trigonal RbNaPb2As2 (space group P3m1, #156); HSE06 hybrid DFT; computed smallest direct gap 0.764 eV
(10-10) rhombohedral NaClF2 surface (space group R-3m, #166), 5.4 Å thin film; DFT-LDA; valence band maximum below the vacuum level 6.16 eV